Simulation summary

With optB88-vdW, we obtain for Nb6SiC2N3 in No. 38 (remark: doubtful: it includes the strain energy of another functional's geometry) a ΔE_mix vs. Amm2 Nb2CN and Amm2 Nb2SiN of 109.4 meV per atom.

Calculations on a Sc dopant on an Al site in zinc-blende AlN (1 out of 27) with HSE06+D3(BJ) yield a calculated maximum bandgap in the neighbourhood of the Fermi energy of 4.531 eV and a calculated E_LUMO − E_HOMO of 4.531 eV. As measured, undoped AlN (zincblende, F-43m) has a band gap of 5.4 eV (298 K).

With GGA-PBEsol, we obtain for GeC in No. 160 a length of lattice vector a of 3.223 angstrom and a unit-cell edge length c of 39.59 angstrom.

With GGA-PBEsol, we obtain for FeCo3PdNi3 in P-4m2 a volume of 11.1 Å³/atom.

Calculations on HgSb2O6 in P-31m with GGA-PBE yield a length of lattice vector a of 5.363 angstrom and a unit-cell edge length c of 5.024 angstrom. In the lab, it shows a = 5.27, c = 4.81 Å (PbSb2O6 type).

With GGA-PBEsol, we obtain for a (010) slab of GeSi2C2Sn in No. 8 (6.9 Å thick layer) a valence band maximum below the vacuum level of 4.82 eV.

Calculations on a (11-20) slab of CuLaO2 (thickness ≈ 8 Å, In substituted for the outermost La) with revTPSS yield a valence band maximum below the vacuum level of 4.99 eV.

Calculations on a (11-20) slab of GaN (11.1 Å thick layer) with PBE0@PBE yield a calculated electronic band gap of 3.78 eV. As measured, bulk GaN (hexagonal, P63mc) has a band gap of 3.5 eV (0 K).